When Cr5W (#12) is calculated with DFT-HSE06, the density of states N(E) averaged over approximately EF ± 0.2 eV is 0.416 states/eV per atom. When NiRh3La2As4 (#115) is calculated with DFT-r2SCAN, the density of states N(E) averaged over approximately EF ± 0.4 eV is 0.616 states/eV per atom. We ran DFT-r2SCAN on manganese substituting for copper (site 1 of 2) in Cu3NiO6 (#65) (1 in 9) and found that its density of states N(E) averaged over approximately EF ± 0.4 eV is 0.290 states/eV per atom, its spin polarization P close to the Fermi level is -22.18 % and its total magnetic moment per cell is 14.97 Bohr magnetons. When a (110) slab of AlSc5Mg4 (#123) (7.4 Å film) is calculated with DFT-r2SCAN, the density of states N(E) averaged over approximately EF ± 0.2 eV is 1.203 states/eV per atom.